Si: silicon with 3 B added and 4 Si removed, in charge state −2, structure c2391c was studied in PBEsol, where its E_rel (start = 0) equals -0.53 eV.